crystal, symmetry, case, theory, remark, result
Rb3OI, P6_3/mmc, "S replacing I, substitution level 1/6", DFT (LDA), -, total magnetic moment per cell 0.999 μ_B; largest atomic spin magnetic moment 0.137 μ_B
ZrGe5N8, I-4, "neutral vacancy on the Ge sublattice (site 2 of 2), 28-site supercell", DFT-PBEsol, "doubtful: the cell, or its vacuum, may be too small for this result", total magnetic moment per cell 2 μ_B; largest atomic spin magnetic moment 0.494 μ_B
HfPdCuSi2, I-4m2, "(100) surface, 3.8 Å film", r²SCAN+D3(BJ)-ATM+SOC, -, theoretical bandgap energy 0.00 eV
ZrNbSe2Te2, P2/m, "Sb replacing Te, substitution level 1/8", HSE06+D3(BJ), "doubtful: the cells may differ in a second way, such as a distortion that only some of them made, so their differences needn't come from the stated change", electronic density of states near the Fermi level (within about 0.4 eV) 0.349 states/eV per atom
CaCrO3, -, "(001) slab, thickness t ≈ 8 Å", PBEsol+DMFT, not the ground state, theoretical bandgap energy 0.00 eV
BiIn2SbTe6, Pm, "freestanding sheet, 1 ML", EV93, doubtful, E_vac − E_VBM 4.60 eV
KRuTeO6, P312, "(11-20) surface plane, film thickness 5.2 Å", DFT (r2SCAN), not the ground state, largest atomic spin magnetic moment 0.442 μ_B
In2TeS, -, "neutral Te vacancy in a sheet, 36-atom cell", TASK, doubtful, electron affinity 4.66 eV
SrRhGa, P4/nmm, -, DFT (r2SCAN), -, electronic density of states near the Fermi level (within about 0.2 eV) 0.241 states/eV per atom
shcherbinaite (divanadium pentoxide), -, "(100) surface plane, film thickness 7.1 Å", hybrid DFT (HSE06), -, E_vac − E_VBM 9.09 eV
Cu2ZnBr4, I-42m, "(101) surface plane, film thickness 5.0 Å", HSEsol, -, theoretical direct band gap 3.562 eV
ZnHg3V4O14, C2, -, DFT (r2SCAN), -, average distance from Zn to its 6 nearest neighbors 2.119 angstrom; average distance from Hg to its 6 nearest neighbors 2.400 angstrom